Formula, Space group, System, Method, Remark, Result
As3Cr4, Cm, -, DFT (r2SCAN), -, magnetic moment 0.00 μB per atom
NaO6OsPr2, P2_1/c, "(001) slab, terminated by a half-occupied layer of Pr over O", DFT (r2SCAN), 4f moments left out, local magnetic moment of the topmost Os atoms 1.31 μ_B
Al3Co2CuZr3, P-62m, "(11-20) slab, terminated by Al over 2 Zr and, on the other side, terminated by 2 Al over Co2Cu", DFT (r2SCAN), -, averaged surface energy E_surf 2.19 J/m2; mean tensile surface stress τ (in-plane average) 1.9 N/m
Ti0.75Hf0.25CuSn, P6_3mc, random alloy, DFT (r2SCAN), -, E_f -0.25 eV atom⁻¹